Computed values

PBEsol predicts that KNbO2S (P4mm) (+3% biaxial strain parallel to (001)) has a calculated smallest valence-to-conduction band gap at the same k-point of 1.840 eV.